Formula  Case  Functional  Remark  Result
β-Si3N4(0001) with 6.0 NH2 and 6.0 NH per nm²  C atom (in C4H11NSi; bonded to H, N and C) of the adsorbed product of the step N-SiH2(NEt2)* + H → N-SiH2(NEtCHMe)* + H2 (earlier: SiH2(NEt2)2 binds at N-H and loses NEt2 as HNEt2), coverage 0.67 per nm²  r2SCAN+rVV10  the product may have lower forms  d_C-H 1.08 Å; d_C-N 1.40 Å; bonded C–C distance 1.49 Å; height along the surface normal, measured from the adsorbate-free slab's topmost heavy atom 3.1 Å
hydroxylated monoclinic HfO2(-111), with 2.3 terminal OH and 2.3 bridging OH per nm²  C atom (bonded to 2 H, C and Ru, and to Hf of the surface) of intact adsorbed (2,4-dimethylpentadienyl)(ethylcyclopentadienyl)ruthenium, coverage 0.76 per nm²  r2SCAN+rVV10  -  d_C-H 1.08 Å; bonded C–C distance 1.43 Å; d_C-Ru 2.15 Å; adsorbate–surface C–Hf bond length 2.84 Å; height along the surface normal, measured from the adsorbate-free slab's topmost heavy atom 1.0 Å
a-Al₂O₃ with OH coverage of 7.2 nm⁻²  C atom (bonded to 2 H, C and Ga; one of 3 alike) of intact adsorbed GaEt3, θ = 0.90 nm⁻²  r2SCAN+rVV10  one small patch, and a learned potential made the glass; the surface is metastable, as it has a lower form  d_C-H 1.10 Å; bonded C–C distance 1.53 Å; d_C-Ga 1.99 Å; height along the surface normal, measured from the adsorbate-free slab's topmost heavy atom 1.2 Å
Si(100)-(2×1) with two H atoms per dimer, one at each end  C atom (in C7H7O; bonded to 2 H, O and C) of reacted benzaldehyde (turned into C7H7O (with H from the slab, on Si)), θ = 0.85 nm⁻²  r2SCAN+rVV10  other products may be lower  d_C-H 1.10 Å; d_C-O 1.42 Å; bonded C–C distance 1.50 Å; height along the surface normal, measured from the adsorbate-free slab's topmost heavy atom 2.1 Å